hybrid DFT (HSE06) gives a pair made of a lutetium dopant on a hafnium site and a titanium dopant on a hafnium site (Lu_Hf–Ti_Hf) in monoclinic HfO2 (most stable geometry for each charge state) (remark: the supercell may bias an open shell's anisotropy; not checked against measurements) a lowest principal value of the elastic dipole (positive if it expands the crystal) (charge 0) of -4.0 eV, a middle principal value of the elastic dipole (positive if it expands the crystal) (charge 0) of -1.0 eV and a highest principal value of the elastic dipole (positive if it expands the crystal) (charge 0) of 5.0 eV.
DFT (PBEsol) predicts that interstitial Ca in theta-Al2O3 (C2/m) (in the lowest form on its migration path) (remark: not checked against measurements) has a lowest principal value of the elastic dipole (positive if it expands the crystal) (charge +2, Fermi level at the valence band top) of 13.4 eV, a middle principal value of the elastic dipole (positive if it expands the crystal) (charge +2, Fermi level at the valence band top) of 16.6 eV and a highest principal value of the elastic dipole (positive if it expands the crystal) (charge +2, Fermi level at the valence band top) of 37.2 eV.